Calculated properties

tetragonal Hf2Pd3Ag intermetallic (#99) by SevenNet-0 (machine-learned potential) → volume 18 Å³ per atom